DFT results

Task: estimate the PBEsol ΔSCF on r2SCAN+rVV10 geometries result for a surface Ru atom (bonded to 4 H and 9 Ru; 0.1 Å above the adsorbate-free surface's top heavy atom) beside reacted Br2 (split into 2 × Br (on Ru)) on Ru(0001) with one fcc-bound H atom per top-layer Ru atom (at a coverage of 0.99/nm²) (remark: other products may be lower).
Answer: Ru 3d5/2 binding energy (referenced to the Fermi level, calibrated to one measured line) 279.90 eV and Ru 3d5/2 chemical shift referenced to the substrate's own Ru 3d5/2 line -0.09 eV

Task: estimate the r2SCAN ΔSCF on r2SCAN+rVV10 geometries result for a surface Ru atom (bonded to 6 Al and 4 Ru, and to N and O of the adsorbate; level with the adsorbate-free surface's top heavy atom) beside reacted NO (split into N (on Al and Ru) and O (on Al and Ru)) on clean (110)-oriented RuAl surface (at a coverage of 1.00/nm²) (remark: its lab check passed, but had no case like this; its calibration, in a metal, may not carry over; other products may be lower).
Answer: Ru 3d5/2 binding energy (referenced to the Fermi level, calibrated to one measured line) 279.38 eV